DFT results

According to PBEsol ΔSCF on r2SCAN+rVV10 geometries, a surface F atom (bonded to 2 Hf; 1.4 Å below the adsorbate-free surface's top heavy atom) beside intact adsorbed Sn(NMe2)4 on fluorinated monoclinic HfO2(-111) surface (18.3 F/nm²) (at a coverage of 0.76/nm²) (remark: its lab check passed, but had no case like this; the surface is metastable, as it has a lower form; a bond of the surface opens) has a F 1s binding energy (referenced to the vacuum level of the adsorbate-free surface, calibrated to one measured line) of 692.90 eV. At the PBEsol ΔSCF on r2SCAN+rVV10 geometries level, a surface F atom (bonded to Si of the adsorbate; 0.3 Å above the adsorbate-free surface's top heavy atom) beside reacted SiMe3Cl (split into C3H9FSi (with F from the slab, with no bond to the surface) and Cl (on In)) on bixbyite-phase In2O3 (111) surface after fluorination (3.4 × 10¹⁴ bridging F atoms/cm²) (at a coverage of 0.56/nm²) (remark: its lab check passed, but had no case like this; other products may be lower) shows a F 1s binding energy (referenced to the vacuum level of the adsorbate-free surface, calibrated to one measured line) of 691.97 eV.